Relaxed structures from a DFT study of interstitial O in a stack of amorphous HfO2 and amorphous SiO2 between TiN(001) electrodes with 1.7 more O per nm²

They can include metastable forms and reference structures, such as a clean host or a free molecule. Learned potentials proposed many of the starting structures, and made any amorphous part.

A periodic cell (Hf35N65O123Si24Ti65), relaxed in r2SCAN:
312
Lattice="10.79 0 0 0 10.79 0 -0.2897 2.055 31.5144" pbc="T T T"
N 6.374 0.352 0.018
N 3.92 2.008 0.022
N 9.693 5.334 0.047
N 7.177 6.941 0.049
N 4.674 8.611 0.041
N 8.847 9.467 0.017
N 2.233 10.282 0.011
Ti 5.95 2.395 0.131
N 8.043 2.796 0.081
Ti 3.475 4.078 0.11
Ti 0.99 5.757 0.112
Ti 5.105 6.556 0.115
Ti 2.631 8.204 0.117
Ti 4.3 10.681 0.053
Ti 10.539 1.164 2.047
N 1.801 1.58 2.05
Ti 6.4 0.327 2.117
N 8.464 0.751 2.073
Ti 3.844 1.971 2.106
N 5.966 2.404 2.094
Ti 8.102 2.816 2.094
N 10.118 3.241 2.058
Ti 1.361 3.604 2.096
N 3.465 4.068 2.086
Ti 5.585 4.491 2.123
N 7.62 4.891 2.073
Ti 9.658 5.314 2.091
N 0.966 5.73 2.084
Ti 3.039 6.145 2.104
N 5.13 6.564 2.092
Ti 7.237 6.986 2.103
N 9.274 7.397 2.071
Ti 0.504 7.832 2.11
N 2.622 8.229 2.092
Ti 4.735 8.653 2.124
N 6.797 9.051 2.069
Ti 8.863 9.477 2.089
N 0.139 9.891 2.056
Ti 2.195 10.336 2.092
N 4.3 10.71 2.087
N 6.38 0.334 4.213
N 10.525 1.175 4.204
N 3.872 1.998 4.213
Ti 5.965 2.405 4.194
N 8.039 2.827 4.205
Ti 10.104 3.24 4.249
N 1.383 3.659 4.204
Ti 3.454 4.08 4.194
N 5.545 4.492 4.2
Ti 7.624 4.898 4.238
N 9.689 5.323 4.203
Ti 0.979 5.748 4.178
N 3.047 6.156 4.212
Ti 5.117 6.572 4.192
N 7.208 6.981 4.215
N 0.557 7.82 4.21
Ti 2.626 8.227 4.213
N 4.719 8.643 4.219
Ti 6.805 9.066 4.21
N 8.866 9.472 4.204
Ti 0.142 9.892 4.222
N 2.216 10.307 4.229
Ti 4.294 10.715 4.198
Ti 8.457 0.761 4.262
Ti 1.799 1.582 4.261
Ti 9.281 7.399 4.251
N 8.447 0.757 6.345
Ti 10.532 1.162 6.341
N 1.794 1.593 6.339
Ti 3.865 2.003 6.34
N 5.953 2.414 6.293
Ti 8.027 2.845 6.324
N 10.097 3.252 6.348
Ti 1.362 3.678 6.319
N 3.452 4.088 6.29
Ti 5.536 4.51 6.273
N 7.614 4.914 6.33
Ti 9.693 5.343 6.302
N 0.974 5.754 6.334
Ti 3.057 6.168 6.324
N 5.128 6.579 6.308
Ti 7.202 6.99 6.335
Ti 0.555 7.829 6.317
N 2.642 8.237 6.33
Ti 4.733 8.653 6.312
Ti 8.868 9.465 6.318
Ti 6.366 11.103 6.307
N 9.282 7.402 6.369
N 6.801 9.059 6.37
N 0.151 9.893 6.375
Ti 2.229 10.303 6.364
N 4.296 10.715 6.354
Ti 5.959 2.429 8.345
Ti 3.446 4.169 8.347
N 5.519 4.504 8.313
Ti 8.417 0.727 8.413
Ti 1.753 1.619 8.397
N 3.867 2.023 8.427
Ti 10.082 3.32 8.403
Ti 7.585 4.893 8.4
N 9.698 5.329 8.38
Ti 5.119 6.579 8.399
N 0.565 7.831 8.44
Ti 2.658 8.195 8.425
N 4.755 8.655 8.39
N 8.887 9.473 8.41
N 6.363 11.121 8.413
N 10.513 1.178 8.511
N 8.007 2.849 8.504
N 1.341 3.705 8.455
Ti 0.964 5.793 8.458
N 3.063 6.172 8.486
N 7.203 6.982 8.512
Ti 9.332 7.383 8.477
Ti 6.823 9.111 8.544
Ti 0.136 9.852 8.47
Ti 4.354 10.646 8.451
N 2.24 10.291 8.558
O 8.406 0.833 10.428
O 1.769 1.798 10.437
O 5.897 2.535 10.363
O 3.232 4.122 10.386
O 7.559 4.879 10.429
O 5.173 6.467 10.435
O 2.885 8.127 10.44
O 10.014 3.159 10.5
O 9.199 7.13 10.529
O 7.074 8.964 10.544
Hf 3.933 2.147 10.583
O 1.118 5.91 10.566
O 0.322 10.117 10.575
O 4.069 10.878 10.67
Hf 7.141 6.888 10.795
Hf 7.776 2.924 10.88
Hf 10.467 1.189 11.028
Hf 2.274 9.908 11.045
Hf 3.315 6.191 11.099
Hf 1.111 3.935 11.255
Hf 10.465 7.048 12.05
Hf 7.76 10.21 12.064
O 1.308 8.23 12.404
O 2.491 4.885 12.542
O 9.246 0.955 12.638
O 6.593 1.105 12.629
O 0.696 2.222 12.553
O 4.013 2.226 12.561
O 10.579 5.021 12.59
O 9.261 8.858 12.644
O 7.962 3.49 12.801
O 6.992 6.749 12.839
O 5.977 9.48 12.922
O 2.467 10.788 12.909
O 3.975 7.097 12.974
O 5.185 4.553 13.099
Hf 4.693 11.155 13.382
Hf 3.558 3.744 13.889
Hf 6.9 4.891 13.856
Hf 2.342 7.761 14.008
Hf 8.004 1.738 14.094
O 10.252 7.05 14.126
Hf 5.556 7.897 14.064
Hf 1.474 1.36 14.218
O 3.853 9.199 14.4
O 8.079 10.359 14.386
O 1.555 3.473 14.496
Hf 0.007 4.715 14.601
Hf 9.638 8.965 14.649
O 3.53 1.685 14.784
O 1.716 6.071 14.923
O 0.011 10.796 14.857
O 9.653 2.949 15.006
O 6.74 3.159 15.11
O 5.781 11.38 15.091
O 5.867 6.173 15.173
O 8.412 5.189 15.543
O 8.019 8.141 15.598
O 1.769 8.666 15.724
O 4.173 3.973 15.862
O 5.567 8.826 16.026
O 8.185 1.385 16.183
O 1.312 1.759 16.343
Hf 7.114 10.156 16.29
Hf 4.885 1.96 16.403
O 3.534 7 16.505
Hf 3.639 9.164 16.552
Hf 10.219 11.793 16.624
Hf 8.183 3.44 16.702
O 0.022 5.233 16.683
Hf 5 5.55 16.849
Hf 1.413 6.823 16.83
O 10.346 7.837 16.79
Hf 8.606 6.693 16.916
O 3.505 11.105 16.965
O 9.156 10.071 17.077
O 6.241 3.758 17.547
O 6.155 11.496 17.625
O 9.862 2.7 17.697
O 6.707 6.608 17.712
Hf 2.187 1.462 18.137
O 7 9.2 18.233
O 0.517 10.941 18.205
O 4.065 2.484 18.267
O 8.722 4.89 18.26
O 1.549 8.412 18.333
Hf 0.047 4.246 18.536
Hf 10.321 9.111 18.473
O 1.585 5.72 18.618
O 4.435 6.116 18.725
O 4.12 8.944 18.667
O 9.114 7.385 19.039
O 1.483 3.057 19.092
Hf 5.748 7.803 19.069
O 7.583 1.974 19.339
Hf 5.872 2.936 19.348
Hf 7.06 10.855 19.408
Hf 2.498 9.011 19.958
O 9.027 10.193 19.995
O 2.694 11.179 19.956
Hf 2.941 5.547 20.083
Hf 8.424 5.824 20.126
O 5.326 11.865 20.186
O 10.17 4.697 20.535
O 0.451 9.133 20.514
O 7.055 4.22 20.591
O 4.598 4.36 20.62
O 6.308 6.566 20.614
O 6.302 9.246 20.67
O 3.115 7.368 20.783
Si 3.923 11.584 20.932
Si 5.881 5.133 21.279
Si 10.006 9.903 21.271
O 1.741 4.972 21.573
O 4.116 10.123 21.675
Si 0.29 4.429 21.941
O 3.721 2.031 21.95
O 8.424 6.171 22.048
O -0.193 11.205 21.98
Si 5.678 9.702 22.077
O 0.332 2.861 22.304
O 9.259 8.988 22.377
O 6.496 11.034 22.539
O 5.739 5.14 22.872
Si 0.419 12.242 23.043
O 10.381 5.098 23.243
O 5.636 8.652 23.287
O 1.952 11.839 23.409
Si 3.349 1.832 23.543
O 6.515 2.727 23.47
Si 8.937 5.793 23.517
O 0.633 8.392 23.68
Si 6.197 11.977 23.844
Si 9.802 8.547 23.851
Si 6.402 4.242 24.063
O 3.17 9.13 24.071
O 4.6 11.789 24.163
O 7.883 4.841 24.317
O 9.133 7.171 24.34
O 3.194 3.158 24.449
Si 4.603 8.511 24.519
O 10.441 12.105 24.456
Si 1.747 8.826 24.778
O 4.34 6.956 24.863
O 9.526 9.695 24.947
O 7.088 11.466 25.048
O 5.417 4.214 25.354
O 1.226 10.156 25.515
Si 10.542 10.843 25.492
Si 3.866 3.883 25.757
O 1.964 7.615 25.837
O 5.113 9.172 25.907
O 2.982 5.191 26.105
Si 3.301 6.746 26.112
Si 7.132 11.594 26.668
O 7.828 2.23 26.958
O 10.233 11.332 26.966
O 3.78 3.083 27.144
O 7.847 10.231 27.156
O 5.592 11.72 27.172
O 4.012 7.344 27.454
Si 4.906 8.713 27.474
O 8.202 4.842 27.562
O 8.662 7.532 27.592
O 1.681 12.461 27.618
O 10.16 3.03 27.77
Si 8.564 3.296 27.944
Si 0.101 12.391 28.004
Si 7.9 8.909 28.108
O 6.314 8.494 28.189
Si 2.819 2.558 28.35
O 4.151 9.888 28.323
Si 8.528 6.153 28.5
Si 4.979 11.286 28.606
O 3.902 12.398 29.206
O 2.09 3.553 29.369
O 9.797 5.683 29.411
O 8.093 2.964 29.451
O 7.338 6.53 29.538
O 8.678 9.327 29.456
O -0.102 11.869 29.492
O 6.233 11.105 29.564
Ti 1.605 3.637 31.233
Ti 9.888 5.329 31.237
Ti 8.136 2.834 31.267
Ti 7.282 6.908 31.34
Ti 8.948 9.415 31.261
Ti -0.142 11.91 31.329
Ti 6.502 11.125 31.417
N 10.266 3.254 31.486
N 1.125 5.704 31.469
N 5.235 6.534 31.504
N 2.759 8.2 31.465
N 0.265 9.84 31.504

A periodic cell (Hf35N65O122Si24Ti65), relaxed in r2SCAN:
311
Lattice="10.79 0 0 0 10.79 0 -0.2897 2.055 31.5144" pbc="T T T"
N 6.403 0.296 0.046
N 3.949 1.949 0.048
N 5.554 4.422 0.023
N 0.581 7.728 0.006
N 8.876 9.415 0.033
N 2.262 10.226 0.032
N 8.077 2.745 0.103
Ti 3.505 4.017 0.144
N 9.716 5.28 0.07
Ti 1.018 5.698 0.139
Ti 5.135 6.494 0.146
N 7.203 6.886 0.071
Ti 2.665 8.148 0.143
N 4.702 8.554 0.059
Ti 4.328 10.636 0.08
Ti 5.982 2.338 0.169
Ti 6.437 0.27 2.144
N 8.494 0.693 2.107
Ti 10.564 1.106 2.069
N 1.831 1.522 2.075
Ti 3.884 1.914 2.13
N 5.999 2.345 2.135
Ti 8.13 2.754 2.119
N 10.146 3.181 2.087
Ti 1.388 3.543 2.13
N 3.496 4.007 2.12
N 7.652 4.83 2.109
Ti 9.685 5.254 2.125
N 0.995 5.671 2.11
Ti 3.072 6.081 2.13
N 5.162 6.503 2.121
Ti 7.266 6.927 2.125
N 9.303 7.337 2.093
Ti 0.534 7.773 2.132
N 2.652 8.168 2.113
N 6.829 8.992 2.094
Ti 8.892 9.416 2.11
N 0.168 9.83 2.074
Ti 2.222 10.277 2.118
N 4.332 10.652 2.118
Ti 5.62 4.43 2.165
Ti 4.766 8.595 2.152
N 10.558 1.112 4.235
Ti 5.998 2.342 4.228
N 1.417 3.595 4.23
Ti 3.488 4.011 4.225
N 5.578 4.426 4.245
N 9.721 5.257 4.238
Ti 1.011 5.682 4.208
N 3.082 6.09 4.245
Ti 5.156 6.502 4.221
N 7.242 6.914 4.247
N 0.591 7.755 4.227
Ti 2.661 8.163 4.226
N 4.755 8.578 4.237
Ti 6.841 9.002 4.238
N 8.899 9.41 4.229
N 2.251 10.245 4.241
Ti 4.336 10.664 4.238
N 6.418 11.063 4.247
Ti 8.485 0.702 4.306
Ti 1.842 1.519 4.281
N 3.91 1.939 4.259
N 8.072 2.764 4.262
Ti 10.136 3.18 4.283
Ti 7.661 4.829 4.276
Ti 9.311 7.326 4.274
Ti 0.172 9.828 4.255
Ti 1.402 3.603 6.343
N 3.489 4.026 6.333
Ti 5.578 4.441 6.321
Ti 9.724 5.262 6.334
N 5.167 6.505 6.331
Ti 0.598 7.755 6.33
N 2.682 8.168 6.34
Ti 4.776 8.567 6.316
Ti 8.91 9.398 6.347
N 8.484 0.692 6.387
Ti 10.562 1.104 6.39
N 1.839 1.525 6.352
Ti 3.908 1.969 6.417
N 5.989 2.353 6.36
Ti 8.054 2.776 6.424
N 10.132 3.186 6.395
N 7.652 4.839 6.381
N 1.01 5.683 6.363
Ti 3.102 6.094 6.368
Ti 7.231 6.909 6.39
N 9.317 7.329 6.388
N 6.84 8.992 6.391
N 0.184 9.82 6.374
Ti 2.255 10.234 6.357
N 4.341 10.656 6.355
Ti 6.427 11.051 6.351
Ti 4.418 10.603 8.347
Ti 8.417 0.65 8.43
Ti 1.853 1.502 8.389
Ti 5.938 2.364 8.442
N 1.406 3.614 8.446
Ti 3.453 4.106 8.405
N 5.553 4.441 8.37
N 9.736 5.258 8.435
Ti 5.163 6.511 8.409
Ti 2.707 8.173 8.415
N 4.794 8.597 8.388
N 8.919 9.4 8.439
Ti 0.18 9.726 8.438
N 10.561 1.105 8.516
Ti 10.182 3.294 8.457
Ti 7.633 4.788 8.467
Ti 0.986 5.736 8.475
Ti 9.36 7.313 8.477
N 0.61 7.754 8.451
Ti 6.852 9.034 8.521
N 6.397 11.06 8.491
N 3.885 1.956 8.594
N 3.095 6.136 8.554
N 7.244 6.903 8.558
N 2.313 10.213 8.559
N 8.045 2.749 8.666
O 2.957 8.207 10.435
O 1.874 1.27 10.474
O 5.797 2.533 10.538
O 3.222 4.204 10.476
O 5.208 6.436 10.459
O 8.575 0.699 10.62
O 10.279 3.144 10.6
O 7.588 4.771 10.551
O 1.055 5.891 10.634
O 9.218 7.154 10.559
O 7.059 8.891 10.634
O 0.314 9.886 10.573
Hf 10.588 1.076 10.704
Hf 3.792 2.24 10.734
Hf 7.178 6.773 10.761
Hf 7.695 2.768 10.959
Hf 3.312 6.265 10.973
Hf 2.242 9.936 11.09
O 4.205 11.044 11.403
Hf 1.003 4.102 11.657
Hf 10.483 7.148 12.043
Hf 7.785 10.077 12.055
O 2.564 2.749 12.392
O 1.411 8.208 12.442
O 7.042 1.188 12.467
O 10.323 5.153 12.635
O 10.635 1.408 12.678
O 2.393 5.472 12.714
O 9.355 8.883 12.725
O 7.936 3.493 12.94
O 6.952 6.645 12.872
O 4.156 7.128 12.937
O 2.337 10.732 13.033
O 6.061 9.525 13.055
O 4.96 4.229 13.159
Hf 4.44 10.87 13.411
Hf 6.692 4.818 13.826
Hf 2.39 7.401 13.935
Hf 1.309 1.381 14
O 1.034 3.51 13.969
Hf 3.173 3.993 14.002
Hf 5.635 7.865 14.076
Hf 7.808 1.807 14.23
O 10.374 7.062 14.213
O 3.798 9.12 14.326
O 8.277 10.521 14.34
O 3.629 1.843 14.462
Hf 10.451 4.823 14.665
Hf 9.769 9.007 14.765
O 5.868 11.454 14.916
O 0.1 10.779 14.951
O 9.477 2.908 15.147
O 1.705 5.723 15.074
O 6.576 3.141 15.249
O 5.779 6.116 15.167
O 8.332 5.175 15.527
O 7.967 8.186 15.512
O 1.662 8.508 15.531
O 3.974 4.013 15.917
O 5.475 8.875 16.014
O 1.264 2.002 16.181
Hf 4.822 1.991 16.205
Hf 7.085 10.157 16.189
O 8.074 1.372 16.338
O 3.44 7.024 16.394
Hf 10.176 1.124 16.532
Hf 3.493 9.175 16.46
O 10.624 5.33 16.738
O 3.371 11.167 16.681
Hf 1.313 6.831 16.788
O 10.267 7.877 16.765
Hf 8.037 3.383 16.928
Hf 4.888 5.601 16.856
Hf 8.53 6.703 16.882
O 9.192 10.095 16.922
O 5.969 11.427 17.484
O 6.11 4.011 17.574
O 6.639 6.716 17.662
O 9.834 2.75 17.769
Hf 2.139 1.594 17.972
O 4.04 2.501 18.148
O 0.513 11.058 18.08
O 1.539 8.555 18.189
O 7.04 9.294 18.163
O 8.621 4.948 18.296
Hf 10.276 9.208 18.39
Hf -0.02 4.317 18.572
O 1.493 5.841 18.622
O 4.085 9.07 18.557
O 4.34 6.291 18.69
O 7.432 2.2 18.928
O 1.479 3.157 19.004
O 9.083 7.464 19.019
Hf 5.714 7.934 18.999
Hf 6.99 11.01 19.227
Hf 5.69 3.11 19.292
Hf 2.459 9.193 19.84
O 2.709 11.33 19.843
O 8.984 10.38 19.886
Hf 2.861 5.752 20.083
Hf 8.357 5.93 20.12
O 5.341 12.012 20.135
O 0.414 9.314 20.398
O 10.1 4.772 20.545
O 6.964 4.302 20.566
O 4.503 4.529 20.578
O 6.244 6.674 20.569
O 6.273 9.401 20.557
O 3.035 7.578 20.74
Si 3.915 11.709 20.861
Si 9.958 10.067 21.171
Si 5.819 5.243 21.259
O 1.661 5.154 21.553
O 4.105 10.247 21.587
O 3.73 2.141 21.901
Si 0.24 4.548 21.948
O 10.531 11.36 21.914
O 8.339 6.251 22.038
Si 5.667 9.815 21.995
O 0.366 2.985 22.299
O 9.247 9.104 22.263
O 6.493 11.123 22.497
O 5.681 5.194 22.848
Si 0.42 1.551 22.998
O 10.307 5.195 23.242
O 5.61 8.726 23.173
O 1.954 11.883 23.291
Si 3.341 1.888 23.492
O 6.526 2.797 23.475
Si 8.87 5.908 23.511
O 0.614 8.484 23.578
Si 9.787 8.669 23.749
Si 6.2 12.04 23.829
O 3.167 9.192 23.983
Si 6.362 4.314 24.053
O 4.595 11.848 24.107
O 7.817 4.97 24.323
O 9.09 7.316 24.268
O 3.156 3.182 24.434
Si 4.597 8.563 24.431
O 10.489 12.213 24.433
Si 1.74 8.886 24.683
O 4.319 7.005 24.758
O 9.529 9.827 24.835
O 7.079 11.498 25.028
O 5.372 4.26 25.332
O 1.237 10.215 25.433
Si -0.225 10.924 25.444
Si 3.825 3.915 25.745
O 1.944 7.658 25.721
O 5.124 9.203 25.822
O 2.95 5.239 26.039
Si 3.282 6.792 26.015
Si 7.166 11.593 26.658
O 7.881 2.219 26.948
O 10.26 11.355 26.933
O 3.751 3.126 27.135
O 7.873 10.216 27.13
O 5.634 11.739 27.175
O 3.998 7.385 27.351
Si 4.92 8.734 27.396
O 8.222 4.819 27.586
O 8.684 7.507 27.6
O 1.707 12.442 27.628
O 10.19 3.017 27.811
Si 8.591 3.275 27.97
Si 0.128 12.372 28.023
O 6.323 8.469 28.105
Si 7.913 8.889 28.096
O 4.173 9.9 28.258
Si 2.834 2.552 28.363
Si 8.547 6.134 28.524
Si 5.01 11.28 28.6
O 3.939 12.398 29.193
O 2.104 3.526 29.395
O 9.813 5.652 29.434
O 8.103 2.917 29.463
O 8.667 9.299 29.46
O -0.077 11.809 29.494
O 7.353 6.517 29.554
O 6.244 11.057 29.572
Ti 8.167 2.775 31.286
Ti 1.631 3.586 31.273
Ti 9.907 5.282 31.262
Ti 8.967 9.359 31.275
Ti -0.116 11.85 31.343
Ti 7.312 6.855 31.37
Ti 6.518 11.07 31.438
N 10.288 3.196 31.505
N 1.152 5.651 31.5
N 2.789 8.14 31.494

A periodic cell (Hf35N65O123Si24Ti65), relaxed in HSE06:
312
Lattice="10.79 0 0 0 10.79 0 -0.2897 2.055 31.5144" pbc="T T T"
N 10.645 1.127 0.031
N 1.49 3.547 0.016
N 5.602 4.392 0.044
N 0.63 7.695 0.028
N 6.455 0.253 0.059
N 3.992 1.913 0.072
N 8.113 2.714 0.141
N 9.767 5.257 0.105
N 7.258 6.835 0.126
N 4.739 8.511 0.097
N 8.919 9.369 0.06
N 2.311 10.196 0.062
Ti 4.378 10.599 0.128
Ti 6.032 2.278 0.199
Ti 3.554 3.982 0.175
Ti 1.103 5.688 0.175
Ti 5.133 6.462 0.177
Ti 2.71 8.1 0.169
N 8.547 0.657 2.114
Ti 10.639 1.054 2.087
N 1.885 1.483 2.086
Ti 3.904 1.871 2.14
N 6.052 2.307 2.143
Ti 8.228 2.717 2.134
N 10.201 3.15 2.086
N 3.549 3.965 2.132
N 7.707 4.782 2.113
Ti 9.709 5.233 2.13
N 1.044 5.629 2.123
Ti 3.13 6.034 2.113
N 5.216 6.46 2.136
Ti 7.317 6.885 2.131
N 9.361 7.303 2.107
N 2.701 8.129 2.119
N 6.876 8.958 2.091
Ti 8.925 9.367 2.142
N 0.218 9.791 2.069
Ti 2.292 10.262 2.134
N 4.39 10.61 2.137
Ti 6.466 0.243 2.154
Ti 1.43 3.481 2.157
Ti 5.695 4.392 2.184
Ti 0.578 7.743 2.166
Ti 4.842 8.547 2.175
N 10.617 1.073 4.222
N 3.966 1.894 4.24
Ti 6.05 2.271 4.214
N 8.132 2.731 4.23
N 1.487 3.554 4.223
Ti 3.551 3.982 4.214
N 5.625 4.387 4.239
N 9.782 5.208 4.223
Ti 1.101 5.676 4.176
N 3.144 6.051 4.238
Ti 5.175 6.474 4.221
N 7.302 6.87 4.231
N 0.636 7.712 4.219
N 4.807 8.537 4.231
Ti 6.924 8.989 4.236
N 8.96 9.368 4.222
Ti 0.198 9.751 4.205
N 2.306 10.196 4.237
Ti 4.437 10.624 4.209
N 6.48 11.014 4.239
Ti 8.501 0.691 4.333
Ti 1.92 1.458 4.306
Ti 10.205 3.171 4.296
Ti 7.692 4.757 4.277
Ti 9.408 7.249 4.319
Ti 2.682 8.1 4.252
N 1.904 1.483 6.336
N 6.057 2.306 6.334
Ti 1.454 3.52 6.302
N 3.558 3.975 6.318
Ti 5.665 4.428 6.28
Ti 9.778 5.231 6.304
N 5.219 6.462 6.308
Ti 0.676 7.72 6.277
N 2.745 8.117 6.327
Ti 4.841 8.506 6.285
Ti 8.956 9.342 6.309
Ti 2.305 10.222 6.314
N 4.395 10.607 6.34
Ti 6.483 11.004 6.319
N 8.554 0.647 6.359
Ti 10.664 1.053 6.361
Ti 3.93 1.927 6.375
Ti 8.146 2.739 6.359
N 10.199 3.146 6.393
N 7.722 4.799 6.374
N 1.075 5.64 6.352
Ti 3.205 6.022 6.355
Ti 7.253 6.864 6.362
N 9.377 7.285 6.39
N 6.901 8.955 6.384
N 0.243 9.763 6.38
Ti 1.953 1.402 8.347
N 5.635 4.402 8.309
Ti 4.509 10.564 8.331
Ti 8.46 0.653 8.377
Ti 6.003 2.274 8.412
Ti 10.275 3.301 8.422
N 1.489 3.569 8.399
Ti 3.546 4.045 8.399
Ti 7.656 4.712 8.436
N 9.808 5.213 8.417
Ti 5.211 6.499 8.376
Ti 9.455 7.226 8.447
N 0.667 7.709 8.418
Ti 2.726 8.112 8.392
N 4.853 8.553 8.354
N 8.989 9.363 8.392
N 6.466 11.016 8.447
N 10.634 1.059 8.463
N 3.957 1.89 8.537
Ti 1.095 5.684 8.509
N 3.171 6.074 8.498
N 7.305 6.867 8.51
Ti 6.922 9.032 8.509
Ti 0.181 9.655 8.452
N 2.365 10.149 8.46
N 8.119 2.732 8.58
O 1.935 1.165 10.373
O 5.938 2.405 10.357
O 3.559 4.141 10.408
O 5.261 6.464 10.38
O 2.906 8.089 10.379
O 8.635 0.694 10.505
O 10.273 3.125 10.54
O 7.621 4.766 10.455
O 1.236 5.703 10.533
O 9.266 7.155 10.541
O 7.104 8.897 10.534
O 0.341 9.853 10.473
Hf 10.658 1.063 10.692
Hf 7.215 6.771 10.731
Hf 3.844 2.141 10.79
Hf 7.774 2.759 10.96
Hf 3.387 6.166 11.013
Hf 2.295 9.862 11.077
O 4.163 10.796 11.155
Hf 0.872 4.152 11.785
Hf 7.757 10.132 11.998
O 2.308 2.747 12.219
Hf 10.334 7.343 12.195
O 7.248 1.25 12.401
O 1.369 8.146 12.472
O 10.583 1.415 12.629
O 4.656 2.16 12.648
O 10.273 5.305 12.688
O 2.484 5.36 12.74
O 9.336 9.076 12.72
O 7.04 6.804 12.823
O 7.949 3.576 12.9
O 4.138 7.216 12.851
O 2.312 10.815 12.937
O 5.122 4.64 13.001
O 6.022 9.651 12.977
Hf 4.401 11.06 13.278
Hf 3.526 3.708 13.638
Hf 6.811 4.986 13.831
Hf 1.234 1.456 14.027
O 0.956 3.562 13.977
Hf 2.425 7.402 13.967
Hf 5.579 7.997 14.024
Hf 7.758 1.906 14.236
O 10.041 7.195 14.241
O 3.742 9.142 14.302
O 8.172 10.595 14.4
O 3.318 1.762 14.634
Hf 10.414 4.891 14.711
Hf 9.641 9.13 14.851
O 5.759 11.555 14.91
O 1.411 5.946 15.032
O 0.013 10.885 14.986
O 5.767 6.261 15.127
O 9.41 2.96 15.165
O 6.559 3.273 15.179
O 1.602 8.589 15.512
O 8.278 5.249 15.555
O 7.86 8.3 15.577
O 3.993 4.037 15.687
O 5.397 8.968 15.979
Hf 4.654 1.995 16.23
Hf 6.975 10.257 16.207
O 7.962 1.472 16.348
O 1.141 2.083 16.272
O 3.345 7.046 16.297
Hf 3.421 9.243 16.398
Hf 10.071 1.22 16.572
Hf 4.809 5.628 16.739
O 10.505 5.436 16.783
Hf 1.201 6.938 16.792
O 10.172 7.997 16.774
O 3.258 11.199 16.802
Hf 7.935 3.473 16.91
Hf 8.447 6.794 16.903
O 9.081 10.197 16.965
O 6.007 4.043 17.541
O 5.859 11.503 17.51
O 6.537 6.764 17.64
O 9.714 2.84 17.792
Hf 2.015 1.654 18.03
O 3.914 2.607 18.134
O 0.387 11.133 18.137
O 1.404 8.615 18.213
O 6.914 9.355 18.181
O 8.512 5.022 18.312
Hf 10.169 9.296 18.43
O 3.972 9.066 18.524
Hf -0.12 4.39 18.591
O 1.409 5.889 18.604
O 4.244 6.272 18.612
O 7.325 2.234 18.969
O 8.979 7.518 19.015
Hf 5.6 7.948 18.974
O 1.366 3.226 19.061
Hf 5.597 3.16 19.273
Hf 6.88 11.054 19.256
Hf 2.376 9.226 19.826
O 8.888 10.424 19.948
O 2.628 11.364 19.888
Hf 2.783 5.772 20.042
Hf 8.258 5.982 20.129
O 5.232 12.067 20.148
O 0.332 9.378 20.424
O 6.877 4.347 20.556
O 4.421 4.564 20.582
O 10.003 4.83 20.562
O 6.139 6.705 20.563
O 6.16 9.437 20.57
O 2.969 7.599 20.695
Si 3.832 11.746 20.903
Si 9.888 10.123 21.213
Si 5.734 5.273 21.261
O 1.58 5.182 21.531
O 4.027 10.293 21.637
O 3.666 2.177 21.946
Si 0.16 4.599 21.95
Si 5.583 9.841 22.018
O 10.461 11.408 21.967
O 8.233 6.299 22.052
O 0.26 3.041 22.348
O 9.214 9.144 22.313
O 6.42 11.138 22.535
O 5.614 5.193 22.851
Si 0.349 1.608 23.042
O 10.237 5.272 23.234
O 5.543 8.741 23.188
O 1.886 11.953 23.332
Si 3.287 1.927 23.532
O 6.487 2.809 23.515
Si 8.791 5.956 23.51
O 0.565 8.462 23.644
Si 9.743 8.69 23.789
Si 6.147 12.056 23.866
O 3.12 9.183 24.023
Si 6.309 4.334 24.058
O 4.541 11.889 24.151
O 7.756 5.002 24.326
O 9.005 7.353 24.288
O 3.111 3.215 24.481
Si 4.553 8.56 24.454
O 10.444 12.238 24.489
Si 1.699 8.879 24.727
O 4.272 7.006 24.792
O 9.507 9.846 24.88
O 7.036 11.514 25.061
O 5.334 4.287 25.349
O 1.217 10.227 25.45
Si 10.55 10.938 25.477
Si 3.799 3.933 25.782
O 1.918 7.671 25.786
O 5.099 9.19 25.844
O 2.924 5.247 26.109
Si 3.254 6.799 26.06
Si 7.173 11.579 26.685
O 7.905 2.19 27.003
O 10.279 11.335 26.984
O 3.752 3.124 27.165
O 7.88 10.199 27.16
O 5.655 11.723 27.231
O 3.993 7.379 27.387
Si 4.928 8.715 27.414
O 8.263 4.791 27.64
O 8.711 7.482 27.642
O 1.732 12.411 27.682
O 10.22 2.985 27.863
Si 8.623 3.244 28.015
O 6.341 8.432 28.101
Si 7.925 8.863 28.113
Si 0.154 12.34 28.072
O 4.203 9.875 28.3
Si 2.864 2.525 28.393
Si 8.585 6.111 28.564
Si 5.034 11.251 28.644
O 3.97 12.377 29.224
O 2.138 3.493 29.437
O 8.15 2.896 29.514
O 9.851 5.639 29.482
O 8.674 9.264 29.489
O -0.041 11.783 29.547
O 7.394 6.489 29.598
O 6.26 11.015 29.623
Ti 8.201 2.745 31.324
Ti 1.685 3.543 31.282
Ti 9.986 5.258 31.286
Ti 9.026 9.312 31.276
Ti 7.327 6.801 31.399
Ti -0.071 11.788 31.389
N 2.846 8.106 31.473
Ti 6.589 11.077 31.46
